r2SCAN molecular dynamics gives one impact of a neutral 25 eV Ne atom on reconstructed bare β-Si3N4(0001) (along the surface normal, targeted 0.1 Å off the highest Si atom, path 0.10 Å from Si (0.6 Å below the top) and 1.66 Å from N (at the top), 0 K slab) (remark: one trajectory, not a mean) a maximum depth d_max of Ne below the topmost host atom (negative above it) of -0.34 angstrom, a projectile–N d_min over the whole run of 1.85 angstrom, a projectile–Si d_min over the whole run of 1.13 angstrom, an energy of the most energetic Si recoil in the target of 11.04 eV and an energy of the most energetic N recoil in the target of 5.24 eV.
r2SCAN molecular dynamics predicts that one impact of a neutral 25 eV Ne atom on Si(100)-(2×1), with one H on each dimer atom (incident along the normal, on a line that passes 1.92 Å from Si 1.2 Å below the top and 0.14 Å from Si 2.5 Å below the top, slab at 0 K) (remark: the slab is thin for this impact; one trajectory, not a mean) has a maximum depth d_max of Ne below the topmost host atom (negative above it) of 1.50 angstrom.
r2SCAN molecular dynamics predicts that one impact of a neutral 25 eV Ne atom on bare monoclinic HfO2(-111) (incident along the normal, on a line that passes 0.80 Å from O 1.2 Å below the top and 1.59 Å from Hf 1.2 Å below the top, slab at 0 K) (remark: one trajectory, not a mean) has a maximum depth d_max of Ne below the topmost host atom (negative above it) of 2.14 angstrom, a projectile–Hf d_min over the whole run of 1.66 angstrom, a projectile–O d_min over the whole run of 1.43 angstrom, an energy of the most energetic O recoil in the target of 9.84 eV and an energy of the most energetic Hf recoil in the target of 1.38 eV.